Computed values

[r²SCAN+rVV10] CuAs7PS7Br in P21/c: calculated band gap = 2.05 eV
[r²SCAN] Cd(HF)(AsF6)2 in P21/c: formation energy relative to the convex hull = 0.0 meV per atom, energy of cohesion = 3.47 eV per atom, mass per unit volume = 3.76 g/cm^3
[r²SCAN+rVV10] Cs4Sn3Br10 in I4/mmm: effective mass of electrons = 0.26 m0
[r²SCAN] intermetallic BaLa2Ga6 in P6/mmm: B_0 = 61 GPa
[HSE06] Tl2AlPu3O12 in C2/m: calculated minimum direct band gap = 2.41 eV
[r²SCAN] intermetallic Mg2Pt3Zn2 in C2/m: real dielectric function ε_1(633 nm) = -11, Im(ε) at 633 nm = 15
[r²SCAN+rVV10] BaCuSb in P63/mmc: reflectance dip wavelength = 410 nm, reflectivity at the dip = 33 %
[r²SCAN+U shifted to the HSE06 gap] strontium manganese hafnium oxide (Sr2MnHfO6) in P4/mmm: calculated E_onset − E_g = 0.22 eV, direct-transition absorption onset at α = 10 × 10⁴ cm⁻¹ = 2.24 eV, linear absorption coefficient (direct transitions, 589 nm) = 1.1 per μm, ideal PCE at 0.5 μm absorber thickness (direct transitions only) = 20.8 %
[r²SCAN] LaSc3 in P-6m2: spectral width of the hyperbolic regime = 0.00 eV, average interband dielectric loss factor ε″ over the 800–2500 nm band = 46
[r²SCAN+rVV10] gallium bismuth arsenide (Ga4BiAs3) in Amm2: real dielectric function ε_1(633 nm) = 17, Im(ε) at 633 nm = 10
[r²SCAN] Ag3PtCl2F6 in C2/m: ω_p = 1.62 eV, v_F,rms = 1.87 ×10⁵ m/s, λ × ρ_0 = 37.7 ×10⁻¹⁶ Ω m², ħω_p,min = 1.05 eV, maximum plasma energy ħω_p = 2.03 eV, electrical resistivity times electron mean free path (ρ·λ) for transport along the best axis = 27.0 ×10⁻¹⁶ Ω m²
[r²SCAN] aluminum nitride (AlN) in R3m: electron mass m* in the basal (ab) plane = 0.44 m0, electron effective mass along the c axis = 0.60 m0